Computed values

Formula, Symmetry, Case, Method, Largest shift of a host atom [Å]
MgZn7O8, P3m1, "neutral H interstitial, 48-atom cell", DFT-PBEsol, 0.860
Li16Nb2N8O, R-3, "neutral F interstitial, 27-atom cell", DFT-PBE, 0.173
ScYSi₂O₇, "C2, no. 5", "neutral missing O atom (site 2 of 4), simulation box of 33 atoms", DFT-r2SCAN, 0.193
Ga2AlNAs2, Pm, "neutral Al interstitial, 24-atom cell", DFT-r2SCAN, 1.089
Zn₆SSe₄Te, "P3m1, no. 156", "neutral Zn interstitial, simulation box of 36 atoms", DFT-PBEsol, 0.158
BC₂N, "P222₁, no. 17", "neutral N interstitial, biaxial ε∥ = -0.8% on (010), 64 atoms/cell", DFT-PBEsol, 0.603
α-cristobalite SiO2, P43212, "neutral Si interstitial, 24-atom cell", DFT (LDA), 0.799
GaNiS₂Br₂, "Pmm2, no. 25", "neutral S interstitial, simulation box of 24 atoms", rVV10, 1.168
SnMgO₂, "Pm, no. 6", "neutral Sn interstitial, simulation box of 24 atoms", r2SCAN+D3(BJ), 0.449
Sc₂SeTe₂, "P-6m2, no. 187", "neutral Sc interstitial, simulation box of 35 atoms", DFT-PBE, 2.662
Al₂Ga₂SiO₈, "C2/m, no. 12", "neutral Li interstitial defect, simulation box of 39 atoms", DFT-PBEsol, 0.188
ordered Hf₀.₇₅Zr₀.₂₅O₂, "Amm2, no. 38", "neutral missing O atom (site 5 of 6), simulation box of 24 atoms", DFT-PBE, 0.083
SnCs₂I₆ double perovskite, -, "neutral Cs interstitial, simulation box of 36 atoms", DFT-PBE, 1.917
ZrO₂, "Pnma, no. 62", "neutral He interstitial defect, simulation box of 24 atoms", DFT-PBEsol, 0.007
α-NaFeO2-type SrHfN2, R-3m, "neutral Sr interstitial, 28-atom cell", DFT-PBEsol, 0.519
TaPb₂ScO₆, "Amm2, no. 38", "neutral missing O atom (next to 1 Ta), simulation box of 30 atoms", DFT-PBEsol, 0.583
Al₃BN₄, "P-42m, no. 111", "neutral Al interstitial, biaxial ε∥ = +2.4% on (001), 32 atoms/cell", DFT-PBEsol, 1.813
GaIn₄P₂As₃, "Cm, no. 8", "neutral H interstitial defect, simulation box of 30 atoms", DFT-PBE, 0.521
NiCo2Si6, P-3m1, "neutral O interstitial, 36-atom cell", DFT-PBEsol, 0.359
pilsenite (Bi₄Te₃), "R-3m, no. 166", "neutral N interstitial defect, simulation box of 28 atoms", PBE+D3(BJ), 0.632
MoSnCdO₆, "P312, no. 149", "neutral Li interstitial defect, simulation box of 27 atoms", DFT-PBE, 0.247
ordered InP₀.₂₅As₀.₇₅, "Cmm2, no. 35", "neutral In interstitial, simulation box of 32 atoms", DFT-PBE, 0.363
TaSiC₂, "P3m1, no. 156", "neutral Si interstitial, simulation box of 36 atoms", DFT-PBEsol, 2.118
TaSiAs, P4/nmm, "neutral B interstitial, under +1% of biaxial strain in the (001) plane, 24-atom cell", DFT-PBEsol, 0.307
BeSO4, I-4, "neutral Be interstitial, 30-atom cell", DFT-PBEsol, 1.228
Pb₂Ir₂O₇, "Fd-3m, no. 227", "neutral Ir interstitial, simulation box of 44 atoms", DFT-PBEsol, 0.962
Ni₂B, "I4/mcm, no. 140", "neutral B interstitial, simulation box of 24 atoms", DFT-PBEsol, 0.399
cubic Ti₂C, -, "neutral O interstitial defect, simulation box of 24 atoms", DFT-PBE, 0.051
BiTlSe₂, "R-3m, no. 166", "neutral Bi interstitial, simulation box of 28 atoms", DFT-PBE, 1.505
ordered PbSe₀.₅Te₀.₅, "R-3m, no. 166", "neutral Te interstitial, simulation box of 28 atoms", DFT-PBEsol, 1.525
YSc5N6, C2/m, "neutral N interstitial, 24-atom cell", DFT-PBE, 0.606
ordered Hf₀.₇₅Ti₀.₂₅O₂, "I-42m, no. 121", "neutral missing O atom (4-fold site), simulation box of 24 atoms", DFT-PBEsol, 0.215